Calculated properties

According to DFT (r2SCAN), PdLi$_{2}$Si$_{3}$ in P6$_{3}$/mmc has a heat of formation of -0.39 eV per atom. At the DFT (PBE) level, HfAu in P4/nmm shows a heat of formation of -0.55 eV per atom. According to DFT (r2SCAN), Hg$_{2}$SrF$_{6}$ in Immm has a heat of formation of -2.49 eV per atom. At the r2SCAN+rVV10 level, Ag$_{3}$KBr$_{4}$ in Pm$\bar{3}$m shows a heat of formation of -0.75 eV per atom. According to r2SCAN+rVV10, Mg2P2Se6 in R-3 has a heat of formation of -0.73 eV per atom. According to DFT (r2SCAN), Ga$_{2}$PdLa in Cmcm (spin polarisation off) has a heat of formation of -0.80 eV per atom. At the r2SCAN+rVV10 level, BeK$_{2}$O$_{2}$ in P2$_{1}$/c shows a heat of formation of -2.05 eV per atom. According to DFT (PBEsol), Co$_{4}$HfMg$_{2}$Si$_{4}$ in I4/mmm has a heat of formation of -0.62 eV per atom.